Simulation summary

Zn2GeSiSb3As (space group P1, no. 1) by DFT (LDA) → cell volume per atom 25.6 A^3/atom
ZrZn (space group Pm-3m) by DFT-PBEsol (remark: doubtful) → mean carrier speed at the Fermi energy 2.858 10⁵ m/s, unscreened plasma energy averaged over polarisation directions 1.978 eV
K2Ta2SeS3 (space group P3m1) by DFT-r2SCAN (remark: doubtful) → average ε∞ 10.04, isotropically averaged refractive index n(λ → ∞) 3.168
ordered ScTe0.5Se1.5 (space group P1, no. 1), -1.5% biaxial strain in the (010) plane by PET-OMat-S (machine-learned potential) → lowest zone-centre optic mode frequency (negative when imaginary) 45.43 1/cm